formula	symmetry	system	theory	remark	surface energy [J/m²]
Ti6Al2O(10-10)	P-3m1	9.9 Å thick film	SCAN+rVV10	doubtful: it includes the strain energy of another functional's geometry	2.24
WRhPt	I4mm	(100) surface, 5.5 Å film	PBEsol	-	2.94